Computed values

When Ta5Fe4Cu (P4/mmm, no. 123) is calculated with PBEsol, the density of electronic states g(E) within roughly 0.2 eV on either side of the Fermi level is 0.752 states/eV per atom, the spin polarization near the Fermi level is 49.97 % and the highest spin magnetic moment among all atomic sites is 1.113 μB.
When TaW2S6 (Cm, no. 8) (under uniaxial strain of +1.6% in the [010] direction) is calculated with LDA, the density of electronic states g(E) within roughly 0.2 eV on either side of the Fermi level is 0.302 states/eV per atom.
When NiSi (nickel monosilicide) (Pmmn, no. 59) (under +5.4% shear between [010] and [100]) is calculated with MS2, the density of electronic states g(E) within roughly 0.2 eV on either side of the Fermi level is 0.263 states/eV per atom and the Fermi velocity averaged over the Fermi surface is 5.800 10⁵ m/s.
We ran PBEsol on Rh2Co3 (I4/mmm, no. 139) and found that its density of electronic states g(E) within roughly 0.2 eV on either side of the Fermi level is 1.338 states/eV per atom, its spin polarization near the Fermi level is -21.80 % and its highest spin magnetic moment among all atomic sites is 1.657 μB.